DFT results

[HSE06] orthorhombic KNa2P (010) surface (No. 59), 9.6 Å film: calculated minimum direct energy gap = 0.932 eV
[HSE06+D3] CaHI (P4/nmm), sheet, 1 layer: calculated minimum direct energy gap = 5.131 eV
[HSE06] monoclinic In5GaP6 (No. 5): calculated minimum direct energy gap = 1.517 eV
[TM] rhombohedral ordered Sn0.2Ge0.8S0.8Te0.2 (11-20) surface (No. 160), 7.8 Å film: calculated minimum direct energy gap = 0.893 eV